At the GGA-PBEsol level, S randomly substituted for Al in Al in #225 (concentration of 12.0 per 100 host sites) (remark: the lattice partly rebuilt itself on relaxing; a cell changed shape, which a film might not allow) shows a shortest S–S distance of 2.98 Å, a closest S···Al contact of 2.29 Å and a shortest Al–Al distance of 2.58 Å.